the aqueous oxidation of the Cd-S bond of Cd(OH)(H2O)2-SH (a cluster model of CdS) by Br2, 3 further explicit waters, etchant at 1 mol/L, multistep oxidation by ωB97M-V/SMD//B3LYP-D4 (remark: this method missed its lab check; includes the metal's uptake of water; the metal may hold too few waters) => electronic energy of the reactant complex relative to the separated reactants -75.4 kJ/mol, electronic energy of the first intermediate relative to the separated reactants (with the bond whole and no new group other than water on the metal) -111.2 kJ/mol, electronic energy of the second transition state relative to the separated reactants (Br-Br breaks and 2 H transfers) -105.8 kJ/mol, electronic energy of the second intermediate relative to the separated reactants (with the bond whole and no new group other than water on the metal after the oxidant has split) -248.6 kJ/mol, electronic energy of the third transition state relative to the separated reactants (Cd-Br forms) -239.1 kJ/mol, electronic energy of the third intermediate relative to the separated reactants (with the bond whole and a new group other than water on the metal after the oxidant has split) -272.4 kJ/mol
aqueous etch step in which H3PO4 breaks the Si-O bond of the Ti-silicate cluster Si(OH)3-OTi(OH)3, 3 further explicit waters, etchant at 1 mol/L, associative path by ωB97M-V/SMD//B3LYP-D4 (remark: this method missed its lab check; includes the metal's uptake of water; the metal may hold too few waters; forms with a further bridge, which can be much lower, were left out) => electronic energy of the reactant complex relative to the separated reactants -110.8 kJ/mol, electronic energy of the first transition state relative to the separated reactants (Si-O forms) -71.7 kJ/mol, electronic energy of the intermediate relative to the separated reactants (adduct) -77.7 kJ/mol, electronic energy of the second transition state relative to the separated reactants (Si-O breaks) -46.9 kJ/mol, electronic energy of the product complex relative to the separated reactants -83.5 kJ/mol